DFT results

Crystal; Symmetry; System; Functional; Remark; Result
orthorhombic ordered W0.25Mo0.75S2; Pmm2; -; r2SCAN+D3(BJ); -; reciprocal of the direction-averaged inverse hole effective mass 0.708 m0
trigonal In3Ga2AlP6; P3m1; -; DFT-PBEsol; -; reciprocal of the direction-averaged inverse hole effective mass 0.240 m0
orthorhombic ordered Zr0.25Ti0.75O2; Cmmm; -; RPBE; -; reciprocal of the direction-averaged inverse hole effective mass 2.784 m0
orthorhombic SrCaAsI; Pmm2; (001)-plane biaxial strain: +0.5%; DFT-PBEsol; -; "reciprocal of the direction-averaged inverse hole effective mass 0.837 m0; E_strained − E_unstrained 0.081 meV per atom; average in-plane stress (σxx + σyy)/2 (tensile > 0) 0.069 GPa"
orthorhombic Sn7ZnO8; Pmm2; under biaxial strain of -1.5% in the (001) plane, other dimensions fixed; DFT (LDA); -; reciprocal of the direction-averaged inverse hole effective mass 1.465 m0
tetragonal CaPbHf2O6; P4/mmm; -; DFT-PBE; doubtful; reciprocal of the direction-averaged inverse hole effective mass 1.868 m0
rhombohedral Mg2HfGeO6; R3; -; DFT-PBEsol; doubtful; reciprocal of the direction-averaged inverse hole effective mass 1.662 m0
hexagonal LiI; P6_3mc; under biaxial strain of -2.25% in the (0001) plane, other dimensions fixed; DFT-PBEsol; -; "reciprocal of the direction-averaged inverse hole effective mass 0.887 m0; E_strained − E_unstrained 3.778 meV per atom; average in-plane stress (σxx + σyy)/2 (tensile > 0) -0.888 GPa"
In4GaP5; Imm2; -1.2% uniaxial strain along [001]; DFT (r2SCAN); -; "reciprocal of the direction-averaged inverse hole effective mass 0.193 m0; E_strained − E_unstrained 0.754 meV per atom; uniaxial stress σ (positive in tension) -0.791 GPa"
monoclinic ordered GeS0.25Se1.75; C2; (010)-plane biaxial strain: +1%; r2SCAN+D3(BJ); -; reciprocal of the direction-averaged inverse hole effective mass 0.545 m0
monoclinic ordered W0.5Mo0.5STe; Cm; (100)-plane biaxial strain: -0.75%; r2SCAN+D3(BJ); -; "reciprocal of the direction-averaged inverse hole effective mass 1.534 m0; E_strained − E_unstrained 1.600 meV per atom; average in-plane stress (σxx + σyy)/2 (tensile > 0) -1.463 GPa"
Ba3AsPO8; R3m; +4.5% uniaxial strain along [0001]; DFT (r2SCAN); -; "reciprocal of the direction-averaged inverse hole effective mass 2.908 m0; uniaxial stress σ (positive in tension) 4.581 GPa"
SnCdHgSe3; P3m1; -; DFT (r2SCAN); -; reciprocal of the direction-averaged inverse hole effective mass 0.572 m0
ordered SnSe0.5Te0.5; -; sheet; DFT-PBE; doubtful: the k-points may have missed a band edge, or a crossing of bands; reciprocal of the direction-averaged inverse hole effective mass 0.085 m0
hexagonal MgS; P6_3mc; -; DFT (LDA); -; reciprocal of the direction-averaged inverse hole effective mass 0.723 m0
SnSi3O8; C2; -; DFT-PBE; -; reciprocal of the direction-averaged inverse hole effective mass 3.769 m0
Mg8S7Se; P3m1; -1% uniaxial strain along [0001]; DFT-PBE; -; reciprocal of the direction-averaged inverse hole effective mass 0.705 m0
demicheleite-(Cl) (BiSCl); Pnma; uniaxially strained by -3% along [010]; DFT (LDA); -; "reciprocal of the direction-averaged inverse hole effective mass 0.534 m0; E_strained − E_unstrained 3.768 meV per atom; uniaxial stress σ (positive in tension) -1.720 GPa"
hexagonal ordered ScGa0.5Al0.5O3; P-6m2; (0001)-plane biaxial strain: -1%; DFT (LDA); -; "reciprocal of the direction-averaged inverse hole effective mass 1.146 m0; E_strained − E_unstrained 2.543 meV per atom; average in-plane stress (σxx + σyy)/2 (tensile > 0) -3.724 GPa"
cubic NaSr2O6I; Fm-3m; -; SCAN; doubtful; reciprocal of the direction-averaged inverse hole effective mass 1.458 m0
Li2Ga2SiGe3O12; P1; -; DFT-PBE; doubtful; reciprocal of the direction-averaged inverse hole effective mass 3.572 m0
monoclinic Si2GeO6; C2; -; mBJ; doubtful; reciprocal of the direction-averaged inverse hole effective mass 4.243 m0
trigonal PbSbAsO6; P-31c; -; DFT-PBEsol; -; reciprocal of the direction-averaged inverse hole effective mass 0.652 m0
rhombohedral YAlO3; R32; -; DFT-PBEsol; doubtful; reciprocal of the direction-averaged inverse hole effective mass 1.672 m0
orthorhombic BiSbO4; Cmmm; (001)-plane biaxial strain: +1.6%; DFT-PBEsol; -; "reciprocal of the direction-averaged inverse hole effective mass 0.695 m0; E_strained − E_unstrained 5.385 meV per atom; average in-plane stress (σxx + σyy)/2 (tensile > 0) 3.985 GPa"
ZrSn2GeSi2N8; Pm; -; DFT-PBE; doubtful; reciprocal of the direction-averaged inverse hole effective mass 7.779 m0
Li2CdSiO4; C2221; +1.5% uniaxial strain along [001]; DFT-PBE; doubtful; reciprocal of the direction-averaged inverse hole effective mass 3.040 m0
lithium niobite (LiNbO2); -; uniaxially strained by -3.6% along [0001], zero transverse strain; DFT-PBEsol; -; "reciprocal of the direction-averaged inverse hole effective mass 0.567 m0; E_strained − E_unstrained 10.68 meV per atom; uniaxial stress σ (positive in tension) -10.10 GPa"
trigonal ordered Zn0.5Hg0.5S0.5Se0.5; P3m1; P = 1 GPa; DFT-PBE; doubtful: the gap is so narrow that the bands may be inverted; reciprocal of the direction-averaged inverse hole effective mass 0.088 m0
monoclinic InCu7O4; C2/m; uniaxially strained by +1% along [001], zero transverse strain; DFT (LDA); -; reciprocal of the direction-averaged inverse hole effective mass 1.516 m0
Li2CuI3; P-3m1; -; DFT-PBEsol; -; "reciprocal of the direction-averaged inverse hole effective mass 0.886 m0; Voigt–Reuss–Hill shear modulus 13.97 GPa; isotropic Young's modulus in the Voigt–Reuss–Hill (VRH) scheme 36.35 GPa; elastic constant C11 50.02 GPa; elastic constant C12 25.06 GPa"
hexagonal ordered W0.5Mo0.5SeTe; P-6m2; -; GLLB-SC; -; reciprocal of the direction-averaged inverse hole effective mass 0.841 m0